Calculated properties

MACE-MPA-0 (machine-learned potential) predicts that NbTi3O8 [No. 12] (+2.4% uniaxial strain along [100]) has an energy relative to the unstrained structure of 2.451 meV per atom and a σ_uniaxial (tensile > 0) of 3.026 GPa. DFT (r2SCAN) gives cubic SrTiO3 [Pm-3m] (+3% biaxial strain in the (001) plane) an energy relative to the unstrained structure of 23.71 meV per atom and an avg. in-plane stress (+ = tension) of 10.26 GPa. PET-OMat-S+D3(BJ) (machine-learned potential) gives a two-dimensional crystal of Sn3MgO4 (+0.75% biaxial strain in its plane) an energy relative to the unstrained structure of 1.071 meV per atom and an average in-plane stress (tensile positive) of 0.604 N/m. SevenNet-0 (machine-learned potential) gives YReRu2Si2 [No. 65] (+2% uniaxial strain along [100], other dimensions held) an energy relative to the unstrained structure of 3.954 meV per atom and a σ_uniaxial (tensile > 0) of 3.780 GPa. PET-OMat-S (machine-learned potential) gives Li7NbO6 [No. 146] (+2% biaxial strain in the (0001) plane) an energy relative to the unstrained structure of 3.785 meV per atom and an avg. in-plane stress (+ = tension) of 3.103 GPa. DFT (r2SCAN) predicts that SrCuSb [No. 194] (-2% uniaxial strain along [0001]) has an energy relative to the unstrained structure of 2.227 meV per atom and a σ_uniaxial (tensile > 0) of -1.311 GPa. DFT-PBEsol gives Pb2HfZrO6 [P4mm] (-0.8% biaxial strain in the (110) plane) an energy relative to the unstrained structure of 1.873 meV per atom and an avg. in-plane stress (+ = tension) of -2.425 GPa. PBE+D3(BJ) predicts that 1T-HfSe2 [No. 164] (-1% biaxial strain in the (0001) plane) has an energy relative to the unstrained structure of 2.284 meV per atom and an avg. in-plane stress (+ = tension) of -1.480 GPa. SevenNet-0 (machine-learned potential) gives ScInN2 [P4/mmm] (+2% uniaxial strain along [001]) an energy relative to the unstrained structure of 3.009 meV per atom and a σ_uniaxial (tensile > 0) of 3.879 GPa. DFT-PBEsol predicts that CuPt-ordered In2AsSb [R3m] (+0.5% biaxial strain in the (10-10) plane) has an energy relative to the unstrained structure of 0.410 meV per atom and an avg. in-plane stress (+ = tension) of 0.425 GPa. GFN1-xTB (tight binding) predicts that Al3PAs2 [No. 44] (+2% uniaxial strain along [100], other dimensions held) has an energy relative to the unstrained structure of 3.061 meV per atom and a σ_uniaxial (tensile > 0) of 2.220 GPa. PET-OMAD-S (machine-learned potential) predicts that AuIn2 [No. 160] (-0.75% uniaxial strain along [0001]) has an energy relative to the unstrained structure of 0.222 meV per atom and a σ_uniaxial (tensile > 0) of -0.402 GPa. DFT-PBEsol predicts that LaScB2O6 [No. 148] (+1.5% uniaxial strain along [11-20], other dimensions held) has an energy relative to the unstrained structure of 1.906 meV per atom and a σ_uniaxial (tensile > 0) of 3.938 GPa. DFT (LDA) predicts that wurtzite InSb [P63mc] (-1% biaxial strain in the (0001) plane) has an energy relative to the unstrained structure of 2.105 meV per atom and an avg. in-plane stress (+ = tension) of -1.013 GPa. DFT-PBEsol predicts that CuTaS3 [No. 62] (+1.5% biaxial strain in the (001) plane, other dimensions held) has an energy relative to the unstrained structure of 3.412 meV per atom and an avg. in-plane stress (+ = tension) of 2.033 GPa. PET-OMat-S (machine-learned potential) gives Al3P2As [No. 44] (-2.25% uniaxial strain along [001]) an energy relative to the unstrained structure of 2.618 meV per atom and a σ_uniaxial (tensile > 0) of -1.682 GPa. DFT-PBEsol predicts that La2NiZnO6 [R-3] (+1.5% uniaxial strain along [0001]) has an energy relative to the unstrained structure of 1.529 meV per atom and a σ_uniaxial (tensile > 0) of 3.000 GPa. DFT-PBEsol gives Sc2Y2AlN5 [No. 160] (+2.25% biaxial strain in the (0001) plane, other dimensions held) an energy relative to the unstrained structure of 16.87 meV per atom and an avg. in-plane stress (+ = tension) of 9.896 GPa. DFT-PBEsol predicts that ZrMoN2 [No. 12] (-1.6% biaxial strain in the (001) plane) has an energy relative to the unstrained structure of 7.766 meV per atom and an avg. in-plane stress (+ = tension) of -7.502 GPa. MACE-MPA-0+D3(BJ) (machine-learned potential) gives Pd3Nb2Se8 [No. 55] (-3.6% biaxial strain in the (010) plane, other dimensions held) an energy relative to the unstrained structure of 19.73 meV per atom and an avg. in-plane stress (+ = tension) of -4.083 GPa. GFN1-xTB (tight binding) gives Pb5CdTe6 [No. 12] (+4.5% uniaxial strain along [010], other dimensions held) an energy relative to the unstrained structure of 19.44 meV per atom and a σ_uniaxial (tensile > 0) of 4.071 GPa. MACE-MPA-0 (machine-learned potential) gives Zr3NbTi4Si8 [No. 25] (-1.6% biaxial strain in the (001) plane) an energy relative to the unstrained structure of 7.895 meV per atom and an avg. in-plane stress (+ = tension) of -5.063 GPa. PET-OMat-S (machine-learned potential) gives a two-dimensional crystal of Bi2SSeTe (+0.75% biaxial strain in its plane) an energy relative to the unstrained structure of 0.731 meV per atom and an average in-plane stress (tensile positive) of 0.497 N/m. PET-OMAD-S (machine-learned potential) predicts that RuCuAl4 [P4/mmm] (+2.25% shear strain between [100] and [001]) has an energy relative to the unstrained structure of 1.355 meV per atom and a shear stress τ of 1.169 GPa. DFT-PBE gives MgZnO2 [P3m1] (+1% biaxial strain in the (0001) plane) an energy relative to the unstrained structure of 1.532 meV per atom and an avg. in-plane stress (+ = tension) of 1.940 GPa. MACE-MPA-0 (machine-learned potential) predicts that PdNi3 [No. 65] (+1% uniaxial strain along [001], other dimensions held) has an energy relative to the unstrained structure of 1.192 meV per atom and a σ_uniaxial (tensile > 0) of 3.074 GPa. Tersoff (force field) predicts that Si11C [Pm] (+0.5% biaxial strain in the (001) plane) has an energy relative to the unstrained structure of 0.584 meV per atom and an avg. in-plane stress (+ = tension) of 1.079 GPa. DFT (LDA) gives Pb4SSeTe2 [No. 10] (+3.6% shear strain between [100] and [010]) an energy relative to the unstrained structure of 4.041 meV per atom and a shear stress τ of 1.248 GPa. rigid-ion Morse (force field) gives SnGe3O8 [No. 12] (+0.5% biaxial strain in the (001) plane) an energy relative to the unstrained structure of 0.710 meV per atom and an avg. in-plane stress (+ = tension) of 2.282 GPa. SevenNet-l3i5 (machine-learned potential) predicts that D023 ZrAl3 (-1% biaxial strain in the (001) plane) has an energy relative to the unstrained structure of 1.717 meV per atom and an avg. in-plane stress (+ = tension) of -1.627 GPa. SevenNet-l3i5 (machine-learned potential) predicts that MnTe [No. 194] (+2% biaxial strain in the (0001) plane, other dimensions held) (remark: doubtful: it relaxed to a cell whose proportions differ from the given one's by over 8%) has an energy relative to the unstrained structure of 7.271 meV per atom and an avg. in-plane stress (+ = tension) of 2.508 GPa. DFT-PBE gives LuSi2TaO8 [No. 82] (+2.4% biaxial strain in the (001) plane) an energy relative to the unstrained structure of 15.72 meV per atom and an avg. in-plane stress (+ = tension) of 10.53 GPa.